HSE predicts that interstitial H in BN (F-43m) (charge +1) (remark: from a small supercell, whose images affect the defect strongly) has a distance between H and its nearest N neighbour of 1.01 angstrom, a distance between H and its nearest B neighbour of 1.40 angstrom, a 2nd shortest H-N interatomic distance around H of 1.69 angstrom and a distance from H to each of its 2nd to 3rd closest B neighbors of 1.84 angstrom.
HSE gives Hᵢ in wurtzite InN (P6₃mc) (defect charge of +1) (remark: from a small supercell, whose images affect the defect strongly) a distance between H and its nearest N neighbour of 1.03 angstrom, a distance between H and its 3 nearest In neighbours of 2.27 angstrom and a distance from H to each of its 2nd to 3rd closest N neighbors of 2.63 angstrom.